{"formula": "a-SiO2 with an OH site density of 4.1 sites/nm²", "case": "MoO2Cl2 adsorbed on a full inhibitor layer of bis(dimethylamino)dimethylsilane (bound by SiMe2(NMe2)2 + H* → SiC4H12N* + C2H7N; 2.1 per nm²), less one molecule per cell,, 1.45 nm² cell", "xc": "rev-vdW-DF2//r²SCAN+rVV10", "remark": "not checked against measurements; a better pose may have been missed; one patch of a glass that a learned potential made; the reference layer relaxed to a lower form; the slab has a lower form", "molecular adsorption energy (negative if bound) [eV]": -0.56}
{"formula": "a-Al2O3 with an OH site density of 7.2 sites/nm²", "case": "GaCl3 adsorbed, 1.11 nm² cell", "xc": "rev-vdW-DF2//r²SCAN+rVV10", "remark": "not checked against measurements; includes a surface proton's move; one patch of a glass that a learned potential made; the slab has a lower form", "molecular adsorption energy (negative if bound) [eV]": -1.87}